Formula	Space group	System	Functional	Result
Hf₆Sb₂As	P6̄2m	(101̄0) face, 6.5 Å thick film	HSE06	workfunction 3.81 eV
SrMg6Ge2	P4/mmm	-	PBEsol	electronic density of states near the Fermi level (within about 0.4 eV) 0.358 states/eV per atom